DFT results

Calculations on a Cl atom (in C2H6ClSi; bonded to Si, and to Hf of the surface) of reacted SiMe2Cl2 (split into C2H6ClSi (on Hf and O) and Cl (on Hf)) on bare (1̄11) surface of monoclinic HfO₂ (coverage 0.76 per nm²) with r2SCAN ΔSCF on r2SCAN+rVV10 geometries (remark: not checked against measurements; other products may be lower) yield a core-level Cl 2p3/2 binding-energy shift (relative to Cl bonded to Si in gaseous SiMe2Cl2) of -0.56 eV, an initial-state part of the Cl 2p3/2 shift (relative to Cl bonded to Si in gaseous SiMe2Cl2) of 0.73 eV and a final-state (screening) part of the Cl 2p3/2 shift (relative to Cl bonded to Si in gaseous SiMe2Cl2) of -1.29 eV.